Calculated properties

a-SiO₂ terminated by OH at an areal density of 4.1 nm⁻², band of the O-H stretch of OH bonded to Si (2 modes per cell) at the reacting site before the step O-H* + SiH3(NiPr2) → O-SiH3* + HNiPr2, lateral cell size 1.5 nm²
functional: PBEsol
remark: not checked against measurements; one small patch, and a learned potential made the glass; rough, from few k-points
IR intensity per cell summed over both in-plane directions: 110 km/mol